When V0.6Al0.4 (alloy, Im-3m) is measured, the formation enthalpy is -16 kJ/mol.
Task: estimate the r2SCAN result for V3Al2 (I4/mmm).
Answer: ΔE_f -0.2 eV/atom